## BaSrAuGa [Amm2]
r²SCAN results
ε2^inter(0.5 eV): 42
ε2^inter(0.75 eV): 28
ε2^inter(1 eV): 18
ε2^inter(1.25 eV): 16
ε2^inter(1.5 eV): 17
ε2^inter(2 eV): 9.0

## Ba2GaO3F [P4/nmm]
r²SCAN results
dE_g/dP: 79.0 meV/GPa
calculated V(dE_g/dV): -7.39 eV
calculated rate of change of the minimum vertical gap with the natural logarithm of volume: -6.82 eV
hydrostatic bulk modulus: 93.6 GPa

## NaSrFeF6 [P212121]
r²SCAN+U results
net magnetization: 0.6 μB per atom

## Sc4Pd15Bi [P4/mmm]
r²SCAN results
Sc 3d orbital occupancy per atom: 1.7
EF-referenced center of mass of the occupied Sc 3d partial DOS: -2.60 eV
Pd 4d orbital occupancy per atom: 9.3
EF-referenced center of mass of the occupied Pd 4d partial DOS: -2.73 eV
Bi 6s orbital occupancy per atom: 1.7
EF-referenced center of mass of the occupied Bi 6s partial DOS: -11.29 eV

## CaAg2Zn [Cmcm]
r²SCAN results
L*: 90
a*: 1
CIELAB b* (+ yellow, − blue): 2
C* value in CIELAB color space: 2

## Li2ScPuS4 [P2/m]
r²SCAN results
formation energy per atom: -1.9 eV per atom

## Pt2HfGa [P63/mmc]
r²SCAN results
shear elastic modulus: 73.7 GPa
Young's modulus of elasticity: 197 GPa
transverse contraction ratio: 0.34
theoretical density: 15.6 g/cc
hydrostatic bulk modulus: 201 GPa
universal anisotropy factor AU: 0.19

## Y2CBi [R-3m]
r²SCAN results
density of states at the Fermi energy: 0.28 per eV per atom